Simulation summary

With r2SCAN+rVV10 with independent particles and HSE06's gap, at 589 nm, we obtain for GaAsO4 (space group P-421m) (gap: HSE06, wavelength: 589, thickness: 500) a refractive index n at 589 nm (below the direct band gap) of 2.02 and an optical birefringence at λ = 589 nm (provided ħω is below the direct bandgap) of 0.055.

Calculations on CrVO4-type indium phosphate (space group Cmcm, no. 63) (gap: HSE06, wavelength: 589, thickness: 500) with r2SCAN with independent particles and HSE06's gap, at 589 nm yield a refractive index n at 589 nm (below the direct band gap) of 1.72 and an optical birefringence at λ = 589 nm (provided ħω is below the direct bandgap) of 0.048.